DFT results

LuGa$_2$Al$_2$ (I4/mmm) by DFT-PBEsol (remark: without LO-TO splitting) -> highest zone-center phonon frequency 314 cm-1
Pt2Ni2GeSi (P4mm) by DFT (r2SCAN) (remark: without LO-TO splitting) -> highest zone-center phonon frequency 433 cm-1
Zr$_2$CoZn (P4/mmm) by PET-OMat-S (machine-learned potential) (remark: not the ground state; without LO-TO splitting) -> highest zone-center phonon frequency 198 cm-1
GdCoGe$_3$ (Pmn2$_1$) by DFT (r2SCAN) (remark: without LO-TO splitting) -> highest zone-center phonon frequency 324 cm-1